Calculated properties

| Formula | Case | Theory | Remark | Result |
|---|---|---|---|---|
| α-cristobalite SiO$_2$(101) surface with 4.9 single silanol groups/nm² | reaction O-Mg(C5H5)* + H2 → O-MgH* + CpH (co-reactant's ligand exchange; following O-H* + MgCp2 → O-Mg(C5H5)* + CpH; the grafted Mg is bonded to one O and one OH of the surface), in-plane supercell area of 1.63 nm² | r²SCAN+rVV10 | this method missed its lab check on barriers | activation barrier (from the adsorbed state) 1.15 eV; transition-state energy (relative to the separated reactants) 1.07 eV; reverse barrier (from the adsorbed products) 0.39 eV; overall barrier (largest rise from any state to a later one, desorption included) 1.45 eV |
| H-covered Si(001)-2×1 with rebonded SB steps | reaction SiH3(g) + H* → SiH4(g) (abstraction by a radical) at a surface Si atom that is rebonded to a step, 4.73 nm² cell | HSE06-D3(BJ)//r²SCAN+rVV10 with a CCSD(T) cluster correction | r2SCAN+rVV10 missed its lab check on barriers; a barrierless path may exist; the surface has already gained unpaired spins | activation barrier (from the adsorbed state) 0.56 eV |
| hydroxylated monoclinic HfO$_2$(001), with 7.6 bridging OH per nm² | reaction O-H* + (O)2Zr(C5H5)(NMe2)* → (O)3Zr(C5H5)* + HNMe2 (later ligand exchange; following O-H* + ZrCp(NMe2)3 → O-Zr(C5H5)(NMe2)2* + HNMe2 and then O-H* + O-Zr(C5H5)(NMe2)2* → (O)2Zr(C5H5)(NMe2)* + HNMe2; the grafted Zr is bonded to three O of the surface), in-plane supercell area of 1.06 nm² | r²SCAN+rVV10 | this method missed its lab check on barriers; a higher saddle may lie on the way | activation barrier 0.90 eV; reverse barrier (from the adsorbed products) 0.30 eV |
| H/Ge(111) at a coverage of one H on every top-layer Ge atom | etch step (*Ge)GeH2F + H2O(g) → *GeH + GeH2F(OH)(g) (H2O breaking the last Ge-Ge back bond), simulation cell of 1.25 nm² | RPBE//r²SCAN+rVV10 | r2SCAN+rVV10 missed its lab check on barriers | activation barrier (from the adsorbed state) 1.41 eV; transition-state energy (relative to the separated reactants) 1.47 eV; reverse barrier (from the adsorbed products) 1.26 eV; overall barrier (largest rise from any state to a later one, desorption included) 1.47 eV |